r²SCAN gives HfFe4Al8 in I4/mmm (at 10 GPa) a magnetization M of 0.4 μB/atom.
HSE06 gives Pd3Pt3Fe in No. 8 (lattice fixed to that of FeCo3Pd3) a magnetization M of 0.8 μB/atom.
PBEsol+SOC predicts that NiMn2Cr in No. 225 (remark: doubtful) has a magnetization M of 1.2 μB/atom.
r²SCAN predicts that TaRuPb2O6 in No. 123 (at 15 GPa) has a magnetization M of 0.1 μB/atom.
r²SCAN gives NiMn2PdPt2Ru2 in No. 12 (lattice fixed to that of Fe2Pt2PdMn2Ni) a magnetization M of 1.3 μB/atom.
PBEsol gives Mn2Mo3Pt2Ni3 in P4/mmm (-2% biaxial strain in the (110) plane) (remark: doubtful: a reported test of magnetic order or of stability may not show what is said of it) a magnetization M of 0.8 μB/atom.
BEEF-vdW predicts that Co2Gd2Mg3 in No. 12 (remark: doubtful) has a magnetization M of 1.9 μB/atom.
HSE06 predicts that Au3Cu5Co2Fe2 in No. 8 (-1.5% equibiaxial strain in (001), other strain components zero) has a magnetization M of 0.9 μB/atom.